With HSE06 ΔSCF, we obtain for a Zr atom (bonded to 1 H at 2.00 Å and 6 O at 2.05 to 2.21 Å; bonded to the added H; 1.6 Å into the orthorhombic Hf0.5Zr0.5O2 from the interface) at an O vacancy with added H (charge +1; 0.8 Å into the orthorhombic Hf0.5Zr0.5O2 from the interface) in a stack of orthorhombic Hf0.5Zr0.5O2(100) on amorphous SiO2 (remark: atoms' shifts narrowly missed their lab check; one small model of the interface; the alloy is an ordered stand-in) a core-level Zr 3d binding-energy shift (relative to the mean line inside the orthorhombic Hf0.5Zr0.5O2 without the defect) of 0.21 eV. Calculations on Ca on Zr's site next to a vacancy of O in monoclinic ZrO2 (P21/c) (charge 0, on the O site with 3 Zr at 2.05 to 2.16 Å, atom: Zr with 6 O at 2.03 to 2.16 Å, 2.3 Å from the defect) with r2SCAN ΔSCF (remark: such values missed their lab check, which had only other elements) yield a core-level Zr 3d binding-energy shift (relative to the perfect crystal) of 0.20 eV, an initial-state part of the Zr 3d shift (relative to the perfect crystal) of 0.18 eV and a final-state (screening) part of the Zr 3d shift (relative to the perfect crystal) of 0.02 eV. With PBEsol ΔSCF on r2SCAN geometries, we obtain for Ta on Hf's site next to a vacancy of O in HfZrO4 (Pc) (polar orthorhombic phase, Hf and Zr in alternate (001) planes, charge +3, on the O site with 2 Hf at 2.13 to 2.25 Å and 2 Zr at 2.13 to 2.26 Å, atom: Zr with 6 O at 2.02 to 2.24 Å, 2.3 Å from the defect) (remark: such values missed their lab check, which had only other elements) a core-level Zr 3d binding-energy shift (relative to the perfect crystal) of 0.41 eV. Calculations on Zr replacing Al paired with Be replacing Al in wurtzite AlN (charge 0, atom: Zr with 5 N at 2.01 to 2.75 Å, part of the defect) with PBEsol ΔSCF on r2SCAN geometries (remark: such values missed their lab check, which had only other elements) yield a core-level Zr 3d binding-energy shift (relative to Zr on Al's site at charge +1) of -0.60 eV. With r2SCAN ΔSCF, we obtain for interstitial K paired with Zr replacing Si in alpha-quartz SiO2 (P3_221) (charge +1, atom: Zr with 4 O at 1.93 to 1.96 Å, part of the defect) (remark: such values missed their lab check, which had only other elements) a core-level Zr 3d binding-energy shift (relative to Zr on Si's site at charge 0) of 1.01 eV, an initial-state part of the Zr 3d shift (relative to Zr on Si's site at charge 0) of 1.06 eV and a final-state (screening) part of the Zr 3d shift (relative to Zr on Si's site at charge 0) of -0.05 eV. Calculations on an O-site vacancy paired with Zr replacing Sc in C-type Sc2O3 (charge +1, on the Sc site with 6 O at 2.08 to 2.16 Å, atom: Zr with 5 O at 2.06 to 2.15 Å, part of the defect) with r2SCAN ΔSCF (remark: such values missed their lab check, which had only other elements) yield a core-level Zr 3d binding-energy shift (relative to Zr on Sc's site at charge +1) of -1.03 eV, an initial-state part of the Zr 3d shift (relative to Zr on Sc's site at charge +1) of -0.37 eV and a final-state (screening) part of the Zr 3d shift (relative to Zr on Sc's site at charge +1) of -0.66 eV.